C guest atom in an interstitial hole of the asymmetric 70° (10 $\bar{6}$ $\bar{4}$ 1)/(8 $\bar{6}$ $\bar{2}$ $\bar{9}$) grain boundary of A3 (hcp) Ru, MLFF-screened site, rank 29 out of 94 counting from the most stable, areal solute concentration 0.99 atoms/nm² by PBEsol (remark: not checked against measurements) → ΔE$_{seg}$ (reference: solute at its most stable site in bulk Ru, negative = favourable) -0.86 eV